First-principles data

Al7BN8 (Cm, #8), argon interstitial (Ar_i), ordered phase of the alloy by r2SCAN (remark: the spin is unsure; a lower state may be missing; the guest may have taken a host atom's site) -> number of unpaired electrons in the +3 charge state 1, number of unpaired electrons in the +2 charge state 0.0, μ_Ar in the PAW sphere at defect charge state q = +3 0.01 Bohr magnetons
cubic La2O3, potassium interstitial (K_i) by r2SCAN (remark: a lower state may be missing) -> number of unpaired electrons in the +1 charge state 0.0, number of unpaired electrons in the 0 charge state 1
rhombohedral BaTiO3 (R3m), Ir on Ba's site by r2SCAN (remark: the spin is unsure) -> number of unpaired electrons in the +5 charge state 0.0, number of unpaired electrons in the +4 charge state 1, number of unpaired electrons in the +3 charge state 0.0, number of unpaired electrons in the +1 charge state 0.0, number of unpaired electrons in the -1 charge state 0.0, μ_Ir in the PAW sphere at defect charge state q = +4 0.44 Bohr magnetons
orthorhombic MoO3, bromine dopant on an oxygen site (Br_O), Wyckoff 4c, CN = 1 (Mo), d_avg = 1.67 Å by r²SCAN+rVV10 (remark: a lower state may be missing) -> number of unpaired electrons in the +1 charge state 0.0, number of unpaired electrons in the 0 charge state 1
rhombohedral perovskite LaAlO3, tungsten dopant on an aluminum site (W_Al) by r2SCAN (remark: the spin is unsure) -> number of unpaired electrons in the +3 charge state 0.0, number of unpaired electrons in the +2 charge state 1, number of unpaired electrons in the +1 charge state 2, number of unpaired electrons in the 0 charge state 3, number of unpaired electrons in the -1 charge state 2, μ_W in the PAW sphere at defect charge state q = +2 0.75 Bohr magnetons
Zn4SeS3 (P-43m), Hf on Zn's site, an ordered alloy by r2SCAN (remark: the spin is unsure) -> number of unpaired electrons in the +2 charge state 0.0, number of unpaired electrons in the +1 charge state 1, number of unpaired electrons in the 0 charge state 0.0, μ_Hf in the PAW sphere at defect charge state q = +1 0.60 Bohr magnetons
monoclinic HfO2, bromine dopant on an oxygen site (Br_O), 4e site, 3 Hf + 1 O neighbors, mean distance 2.19 Å by r2SCAN -> number of unpaired electrons in the +3 charge state 0.0
galena (PbS), rhodium dopant on a lead site (Rh_Pb) by r²SCAN+rVV10 (remark: the spin is unsure) -> number of unpaired electrons in the +1 charge state 0.0, number of unpaired electrons in the 0 charge state 1, number of unpaired electrons in the -2 charge state 1, number of unpaired electrons in the -3 charge state 0.0, μ_Rh in the PAW sphere at defect charge state q = 0 0.76 Bohr magnetons, μ_Rh in the PAW sphere at defect charge state q = -2 0.70 Bohr magnetons
InAlP2 (P-4m2), H on P's site by r2SCAN -> number of unpaired electrons in the +2 charge state 0.0, number of unpaired electrons in the 0 charge state 0.0, number of unpaired electrons in the -1 charge state 1, number of unpaired electrons in the -2 charge state 0.0, μ_H in the PAW sphere at defect charge state q = -1 -0.01 Bohr magnetons
ferroelectric LiTaO3 (R3c), Ce on Ta's site by r2SCAN -> number of unpaired electrons in the +3 charge state 0.0, number of unpaired electrons in the +1 charge state 0.0, number of unpaired electrons in the -1 charge state 0.0, number of unpaired electrons in the -2 charge state 1, μ_Ce in the PAW sphere at defect charge state q = -2 0.83 Bohr magnetons
Ga3AlP4 (P-43m), Ni on Al's site, an ordered alloy by r2SCAN -> number of unpaired electrons in the 0 charge state 3, number of unpaired electrons in the -1 charge state 2, number of unpaired electrons in the -2 charge state 1, μ_Ni in the PAW sphere at defect charge state q = 0 1.30 Bohr magnetons, μ_Ni in the PAW sphere at defect charge state q = -1 1.15 Bohr magnetons, μ_Ni in the PAW sphere at defect charge state q = -2 0.68 Bohr magnetons
PbZrO3 (Pbam), interstitial N by r2SCAN (remark: a lower state may be missing; the spin is unsure) -> number of unpaired electrons in the +5 charge state 0.0, number of unpaired electrons in the +3 charge state 0.0, number of unpaired electrons in the 0 charge state 1, number of unpaired electrons in the -1 charge state 0.0, μ_N in the PAW sphere at defect charge state q = 0 0.42 Bohr magnetons